Simulation summary

Ta<sub>Hf</sub> in hafnium zirconate (No. 7) (polar orthorhombic phase, Hf and Zr in alternate (001) planes, charge 0, spin 1/2, about C1 symmetry, nucleus: Ta with 7 O at 2.03 to 2.27 Å, part of the defect and with the most spin) was studied in DD-PBE0 on HSE06 geometries (remark: transition-metal guests' couplings missed their lab check; the orbital term is left out, and may be large; the isotropic part lacks core polarization), where its tantalum-181 axial hyperfine constant (A∥ − a)/2 equals -75.5 MHz.
Within DFT-HSE06, the Mg<sub>Zr</sub>–Ta<sub>Zr</sub> complex in monoclinic zirconium(IV) oxide (charge 0, spin 1/2, about C1 symmetry, nucleus: Ta with 7 O at 1.87 to 2.29 Å, part of the defect, 4.26 Å from the atom with the most spin) (remark: transition-metal guests' couplings missed their lab check; this charge is never the stable one; the isotropic part lacks core polarization; in a test radical the isotropic part was over 25% off the all-electron value) is found to have a tantalum-181 axial hyperfine constant (A∥ − a)/2 of -0.11 MHz.
The Ta<sub>Hf</sub>–H<sub>i</sub> complex in ferroelectric orthorhombic hafnium(IV) oxide (charge -3, spin 1/2, about C1 symmetry, nucleus: Ta with 1 H at 1.79 Å and 6 O at 2.11 to 2.35 Å, part of the defect and with the most spin) was studied in DFT-HSE06 (remark: transition-metal guests' couplings missed their lab check; the electron may be partly the host's own; the orbital term is left out, and may be large; the isotropic part lacks core polarization; in a test radical the isotropic part was over 25% off the all-electron value), where its tantalum-181 axial hyperfine constant (A∥ − a)/2 equals 49.0 MHz.